DFT results

Ni4ZrTi3 (space group I4/mmm); EAM (force field) (remark: doubtful: the cell and its end members may not have kept one structure); ΔE_mix vs. I4/mmm NiTi and I4/mmm NiZr -32.75 meV/atom